Relaxed structures from a DFT study of a C vacancy near the interface of SiO2 on 4H-SiC(11-20)

They can include metastable forms and reference structures, such as a clean host or a free molecule. Learned potentials proposed many of the starting structures, and made any amorphous part.

A periodic cell (C159H8O114Si212, charge -2), relaxed in HSE06:
493
Lattice="10.6618 10.0772 0 -10.6618 10.0772 0 0.455 0.5969 26.1351" pbc="T T T"
C -2.56 12.189 0.546
C 8.105 12.19 0.541
C -4.248 9.52 0.645
C 6.42 9.518 0.621
Si -7.857 10.223 0.634
Si 2.801 10.226 0.634
C -7.833 12.149 0.598
C 2.827 12.149 0.593
Si 4.572 5.188 0.738
C -6.109 7.071 0.661
C 4.554 7.076 0.665
Si -4.316 7.62 0.683
Si 6.347 7.618 0.676
Si -2.544 10.286 0.745
Si 8.122 10.285 0.729
Si 4.576 15.258 0.731
C -0.61 17.296 0.745
Si 1.027 2.633 0.789
C 0.941 4.529 0.796
C -4.32 4.595 0.837
Si -0.734 5.35 0.808
C -0.606 7.218 0.759
C -9.58 9.509 0.757
C 1.079 9.51 0.758
Si 1.026 12.709 0.78
Si -4.331 12.804 0.79
Si 6.333 12.803 0.784
C 0.938 14.606 0.792
C -4.325 14.673 0.837
Si -0.737 15.427 0.803
Si 1.18 7.667 0.907
Si 1.175 17.743 0.903
Si 0.133 0.169 2.233
Si -1.636 2.727 2.152
C -3.383 7.106 2.234
C 7.278 7.106 2.228
C -6.982 9.612 2.202
C 3.679 9.614 2.198
C -1.64 9.655 2.248
C 9.022 9.657 2.235
Si -5.208 10.222 2.186
Si 0.132 10.244 2.238
Si 5.454 10.223 2.169
Si -6.96 12.742 2.199
Si 3.701 12.741 2.193
Si -1.638 12.803 2.154
C 3.69 14.625 2.246
Si -1.609 17.847 2.242
C 0.125 2.053 2.276
C 3.691 4.549 2.253
C -1.627 4.618 2.283
Si -3.404 5.223 2.326
Si 1.919 5.16 2.306
Si -6.936 7.708 2.257
Si 3.727 7.711 2.262
Si -1.606 7.769 2.253
C -5.197 12.11 2.271
C 0.123 12.129 2.269
C 5.465 12.111 2.263
C -1.63 14.695 2.28
Si 1.917 15.235 2.3
Si -3.407 15.301 2.325
C 1.992 7.03 2.385
C 1.99 17.106 2.379
C -4.296 9.614 3.738
C 6.365 9.616 3.723
C -7.861 12.134 3.746
C 2.8 12.134 3.74
C -2.522 12.163 3.728
C 8.14 12.165 3.725
Si 1.021 2.679 3.808
C -4.304 4.571 3.821
C 1.027 4.561 3.83
Si -0.74 5.213 3.821
Si 4.586 5.199 3.795
C -6.038 7.097 3.775
C -0.733 7.114 3.794
C 4.622 7.098 3.783
Si -4.271 7.731 3.778
Si 1.049 7.718 3.843
Si 6.388 7.731 3.773
C -9.625 9.607 3.766
C 1.037 9.607 3.77
Si -7.854 10.242 3.757
Si 2.809 10.241 3.755
Si -2.526 10.271 3.777
Si 8.135 10.271 3.765
Si -4.304 12.758 3.795
Si 1.019 12.754 3.803
Si 6.358 12.758 3.789
C -4.305 14.647 3.821
C 1.024 14.636 3.824
Si -0.743 15.289 3.816
Si 4.587 15.275 3.789
C -0.736 17.19 3.783
Si 1.046 17.795 3.832
Si 0.143 0.169 5.313
C 0.138 2.059 5.331
Si -1.635 2.695 5.299
C -1.63 4.582 5.337
C 3.699 4.574 5.322
Si -3.406 5.209 5.344
C -3.391 7.104 5.314
C 7.266 7.104 5.306
Si -6.948 7.723 5.313
Si -1.62 7.734 5.332
Si 3.715 7.723 5.329
C -6.961 9.611 5.291
C -1.635 9.624 5.307
C 3.7 9.612 5.285
C 9.025 9.626 5.295
Si -5.187 10.244 5.296
Si 0.146 10.243 5.321
Si 5.474 10.244 5.286
C -5.19 12.135 5.319
C 0.136 12.133 5.328
C 5.472 12.138 5.312
Si -6.967 12.761 5.301
Si -1.636 12.769 5.301
Si 3.693 12.759 5.295
C -1.634 14.656 5.333
C 3.698 14.65 5.316
Si -3.41 15.285 5.345
Si 1.924 15.278 5.346
C 1.937 17.175 5.348
Si -1.627 17.811 5.319
Si 1.927 5.204 5.354
C 1.938 7.099 5.362
C -6.056 7.101 6.838
Si 6.372 7.728 6.846
C -9.627 9.616 6.844
C -4.295 9.616 6.832
C 6.366 9.619 6.817
Si -7.851 10.245 6.838
Si 2.815 10.242 6.836
Si 8.139 10.252 6.838
C -7.856 12.137 6.83
C -2.526 12.142 6.836
C 2.805 12.139 6.825
C 8.137 12.148 6.833
C -0.731 17.183 6.845
Si 1.032 2.69 6.871
C -4.294 4.58 6.864
C 1.039 4.578 6.878
Si -0.732 5.213 6.87
Si 4.591 5.207 6.867
C -0.723 7.109 6.859
C 4.6 7.102 6.859
Si -4.281 7.729 6.851
Si 1.055 7.729 6.898
C 1.036 9.617 6.853
Si -2.519 10.25 6.851
Si -4.303 12.764 6.861
Si 1.028 12.76 6.868
Si 6.36 12.767 6.854
C -4.298 14.652 6.864
C 1.033 14.65 6.87
Si -0.741 15.287 6.866
Si 4.593 15.285 6.855
Si 1.042 17.805 6.871
C 0.141 2.072 8.404
Si -1.633 2.698 8.384
C -1.622 4.587 8.391
C 3.704 4.569 8.387
Si -3.395 5.217 8.396
Si 1.938 5.213 8.421
C -3.38 7.109 8.379
C 1.949 7.107 8.425
C 7.27 7.106 8.361
Si -6.951 7.724 8.373
Si -1.597 7.734 8.404
Si 3.723 7.724 8.428
C -6.96 9.608 8.366
C -1.629 9.62 8.38
C 3.704 9.615 8.352
C 9.032 9.623 8.362
Si -5.187 10.246 8.379
Si 0.15 10.245 8.404
Si 5.474 10.25 8.367
C -5.192 12.137 8.388
C 0.135 12.141 8.401
C 5.47 12.148 8.379
Si -6.969 12.762 8.379
Si -1.638 12.767 8.388
Si 3.691 12.768 8.369
C -1.632 14.655 8.384
C 3.702 14.657 8.381
Si -3.409 15.288 8.4
Si 1.925 15.284 8.405
C 1.934 17.18 8.392
Si -1.626 17.809 8.381
Si 0.143 20.331 8.387
C -4.286 4.59 9.92
C 1.051 4.592 9.95
Si -0.715 5.223 9.925
Si 4.591 5.2 9.943
C -6.053 7.101 9.89
C -0.681 7.115 9.932
C 4.626 7.084 9.941
Si -4.277 7.731 9.911
Si 6.378 7.729 9.906
C -9.63 9.618 9.915
C -4.299 9.617 9.911
C 1.039 9.627 9.934
C 6.368 9.628 9.886
Si -7.858 10.237 9.906
Si -2.521 10.249 9.92
Si 2.818 10.248 9.899
Si 8.137 10.256 9.9
C -7.867 12.115 9.886
C -2.533 12.141 9.916
C 2.794 12.149 9.879
C 8.134 12.154 9.909
Si -4.309 12.766 9.938
Si 1.023 12.768 9.949
Si 6.358 12.78 9.923
C -4.294 14.647 9.923
C 1.032 14.657 9.935
Si -0.744 15.289 9.92
Si 4.597 15.287 9.921
C -0.731 17.183 9.905
Si 1.038 17.806 9.925
Si 1.036 2.701 9.954
Si 1.122 7.738 10.003
Si -1.636 2.71 11.446
C 3.693 4.504 11.423
C -1.61 4.593 11.441
C -3.359 7.114 11.429
C 7.281 7.113 11.414
Si -6.949 7.713 11.419
C -6.971 9.599 11.444
C -1.635 9.627 11.446
C 9.043 9.633 11.414
C 3.7 9.651 11.379
Si -5.206 10.252 11.449
Si 5.454 10.288 11.42
C 5.459 12.183 11.445
Si -6.985 12.744 11.422
Si 3.675 12.764 11.418
C -1.636 14.658 11.439
C 3.701 14.651 11.445
C 1.936 17.183 11.448
Si -1.622 17.82 11.442
C 0.13 2.087 11.501
Si -3.387 5.219 11.454
Si 1.981 5.234 11.495
Si -1.58 7.742 11.454
Si 0.149 10.256 11.487
C -5.208 12.133 11.467
C 0.116 12.16 11.503
Si -1.655 12.772 11.459
Si -3.423 15.302 11.462
Si 1.933 15.289 11.471
Si 0.141 20.341 11.453
C 2.069 7.126 11.557
Si 3.987 7.75 11.631
Si 6.204 7.882 12.784
C -5.999 7.038 12.883
Si -4.266 7.744 12.937
C 6.398 9.743 12.913
Si 2.825 10.217 12.944
Si 8.127 10.265 12.935
C -7.919 12.099 12.9
C 2.741 12.12 12.881
Si -0.724 15.311 12.948
C -4.274 4.586 12.997
C 1.099 4.625 13.044
Si -0.685 5.241 12.956
Si 4.508 5.224 12.994
C -0.68 7.12 12.98
C -4.342 9.631 12.98
C 1.031 9.626 13.014
Si -7.889 10.231 12.979
Si -2.559 10.235 12.978
C -2.581 12.128 12.984
C 8.117 12.16 12.963
Si -4.346 12.788 13.024
Si 6.348 12.777 13.005
C -4.323 14.658 12.985
C 1.073 14.702 13.035
Si 4.6 15.236 12.992
C -0.712 17.194 12.972
Si 1.069 17.823 12.995
C 1.008 19.697 12.991
Si 1.035 2.733 13.059
Si 1.13 7.752 13.073
Si 1.03 12.796 13.052
C 3.832 9.585 14.252
Si -1.671 2.744 14.418
C 7.153 7.194 14.365
Si -6.794 7.684 14.378
C -1.644 9.559 14.45
C 8.99 9.569 14.423
Si 3.578 12.642 14.408
Si -7.097 12.654 14.435
Si -1.686 12.815 14.426
C -1.664 14.701 14.442
Si -3.439 15.414 14.43
Si -1.721 17.794 14.438
C -1.621 4.621 14.46
Si -3.372 5.306 14.476
C -3.388 7.165 14.483
Si -1.629 7.706 14.478
C -6.935 9.523 14.475
Si 0.084 10.203 14.53
Si 5.455 10.242 14.466
Si 10.697 10.214 14.488
C 5.375 12.144 14.516
C 2.084 17.288 14.509
C 0.066 2.036 14.585
C 3.692 4.45 14.608
Si 2.016 5.339 14.604
Si -5.205 10.231 14.566
C -5.299 12.125 14.562
C 0.069 12.119 14.591
C 3.716 14.574 14.569
Si 1.98 15.407 14.577
C 1.96 7.211 14.678
Si 3.505 8.184 15.227
H 8.474 9.949 15.311
H -2.141 9.925 15.355
H -7.781 12.056 15.603
H 2.888 12.18 15.626
O -5.894 7.27 15.715
O 4.785 7.282 15.736
O 6.215 9.5 15.745
O -4.241 5.026 15.835
O 0.95 4.994 15.804
O -0.94 6.928 15.805
O -7.592 9.466 15.786
O -4.453 9.466 15.82
O 5.499 12.776 15.825
O -4.254 15.111 15.82
O 0.912 15.195 15.788
O -1.072 17.02 15.791
O 0.568 19.542 15.839
Si -0.637 5.306 15.889
Si -4.359 7.822 15.946
Si 6.298 7.861 15.884
O 0.546 9.467 15.921
O 8.454 12.427 15.938
O -5.174 12.778 15.859
Si -0.702 15.425 15.863
Si 1.787 18.486 15.931
O 0.33 2.405 15.987
O -2.192 12.428 15.959
O 0.348 12.555 15.969
Si 4.987 14.348 15.951
Si -5.688 14.365 15.961
Si 1.352 8.09 16.266
O 2.835 8.616 16.672
Si -0.983 2.813 16.917
Si -0.962 12.923 16.916
O -1.073 4.43 17.196
O -1.078 14.54 17.186
O 6.974 7.54 17.349
O 1.654 17.697 17.329
O 4.342 4.61 17.411
O -3.724 7.484 17.411
O 4.353 14.637 17.402
O 0.914 7.299 17.631
O -0.991 2.099 18.335
O -0.934 12.203 18.335
Si -3.548 8.101 18.905
Si 7.051 8.12 18.861
Si 1.629 17.881 18.925
Si 4.433 4.341 18.982
O -2.152 8.923 19.002
O 8.434 8.977 19.012
Si 4.506 14.325 18.964
Si 1.42 7.707 19.11
O 5.629 8.875 19.069
O -4.891 8.971 19.131
O 3.011 7.963 19.252
O -7.487 8.106 19.287
O -6.748 12.947 19.317
O 3.987 12.851 19.296
O 0.475 18.963 19.275
O 6.058 14.409 19.385
O -4.69 14.526 19.442
O 0.512 8.99 19.508
O 3.591 10.382 19.576
O -6.891 10.488 19.624
O 3.53 5.363 19.825
Si 4.185 8.922 19.789
O 3.661 15.38 19.826
O 1.327 16.554 19.815
Si -1.368 2.136 19.896
Si -6.316 9.033 19.869
Si -1.39 12.275 19.874
O -2.938 12.673 20.009
Si -0.942 19.309 19.978
O -3.471 7.064 20.138
O 7.175 7.093 20.105
Si -0.968 9.289 20.061
O 7.744 12.56 20.129
O 1.167 6.484 20.153
Si 3.26 11.778 20.229
O 1.682 1.921 20.306
Si -7.378 11.841 20.269
O 1.681 12.092 20.264
O -1.141 10.822 20.486
O 9.65 10.761 20.453
Si -3.842 13.843 20.629
Si 6.833 13.773 20.649
O -0.505 3.191 20.759
O -0.525 13.317 20.75
Si 2.414 15.794 20.754
Si 2.36 5.675 20.89
O -2.969 4.859 21.347
Si 0.961 13.081 21.313
O -2.955 14.983 21.328
Si 0.962 2.915 21.356
O -1.079 8.486 21.443
O 4.415 8.6 21.365
O -6.112 8.673 21.43
O 1.71 14.504 21.405
O -0.979 18.516 21.379
O 1.748 4.312 21.48
Si -3.519 6.35 21.585
Si -3.511 16.473 21.558
O 3.717 11.793 21.779
O -6.949 11.888 21.823
O -4.823 13.297 21.765
O 5.785 13.29 21.755
O 2.988 16.698 21.977
O -5.046 6.374 22.136
O 5.639 6.405 22.14
O 3.007 6.503 22.125
Si -6.294 7.375 22.374
Si 4.357 7.357 22.39
Si -5.665 12.303 22.686
Si 4.973 12.253 22.662
O -2.581 17.114 22.715
O 0.973 2.243 22.84
O -2.604 6.987 22.756
O 1.006 12.406 22.794
Si -1.689 18.451 22.818
Si -1.752 8.35 22.882
O -4.793 11.013 23.044
O 5.89 10.992 23.016
O -2.756 9.549 23.236
O 7.988 9.599 23.156
O -6.294 7.869 23.909
O 4.395 7.909 23.907
Si 7.184 10.749 23.949
O -0.574 8.273 23.997
Si -3.509 10.755 23.984
O -2.596 12.096 23.969
O 8.066 12.11 23.96
O -6.121 13.016 24.047
O 4.495 12.958 24.024
O -0.54 18.367 23.965
O -0.62 3.761 24.083
O -0.629 13.838 24.079
Si 0.85 3.107 24.198
Si 0.856 13.217 24.181
O 2.214 3.994 24.369
O 2.218 14.107 24.367
O -3.062 4.56 24.468
O -3.066 14.632 24.467
Si -2.018 3.301 24.78
Si -2.021 13.372 24.782
Si 3.635 3.667 25.146
Si 3.637 13.733 25.133
Si -6.708 8.337 25.387
Si 3.961 8.348 25.388
Si -0.368 8.973 25.433
O -4.202 10.505 25.448
O 6.482 10.472 25.408
Si -0.359 19.052 25.413
Si -2.884 5.788 25.536
O -3.205 7.408 25.493
O 7.452 7.404 25.484
O -6.796 9.973 25.492
O 3.869 9.983 25.495
O 9.153 10.11 25.542
O 4.333 15.151 25.544
Si -2.889 15.862 25.535
O 0.969 20.024 25.548
O 4.308 5.095 25.558
O 0.962 9.945 25.551
O -1.515 10.109 25.562
O 0.769 12.526 25.646
O 0.756 2.441 25.671
O -1.277 5.644 25.706
O 2.476 7.741 25.721
H 6.018 12.972 25.747
O -1.281 15.718 25.703
O 2.469 17.81 25.72
H -4.649 12.979 25.756
H 1.919 5.525 26.06
H 1.917 15.601 26.057
